{"compound": "Al1 Ca3 P3", "space_group": "P63/m", "system": "titanium at the aluminum position (Ti_Al)", "method": "r2SCAN, against HSE06's band edges", "depth of the donor charge transition level from the CBM [eV]": 1.39, "depth of the defect's deepest level from the nearer band edge [eV]": 0.60}